First-principles data

Task: estimate the MS0 result for V_Te^{×} (site 2 of 2) in Al2Te2ClI [Cm, no. 8] (calculated in a cell of 36 atoms).
Answer: calculated widest band gap in the vicinity of the Fermi level 1.752 eV and calculated gap between the highest occupied and lowest unoccupied levels 1.752 eV

Q: What does r²SCAN+D3(BJ) give for Al_Hg in HgAg2GeTe4 [I-4, no. 82] (1/4 substitution)?
A: The substitution energy is -0.39 eV.